First-principles data

## near-interface oxygen vacancy in the HfO2/Ga-terminated GaAs(001) stack, 0.4 Å into the amorphous HfO2 from interface 2, the lower cation-terminated (001) face of GaAs against HfO2, at a site bonded to 2 Ga + 1 Hf
hybrid DFT (HSE06) results
remark: one site in one model; shallow levels aren't counted; a lower structure may be missing
charge state with minimum formation energy at the GaAs VBM: 2 e
stable charge state for the Fermi level at the GaAs conduction band minimum: 0.00 e

## interstitial H near the interface of Al2O3 on As-terminated GaAs(001), 1.0 Å into the GaAs from interface 2, the lower As-terminated (001) face of GaAs against Al2O3, bonded to 1 As at charge +1, bonded to 1 As at charge -1
hybrid DFT (HSE06) results
remark: one site in one model; shallow levels aren't counted
charge state with minimum formation energy at the GaAs VBM: 1 e
stable charge state for the Fermi level at the GaAs conduction band minimum: -1 e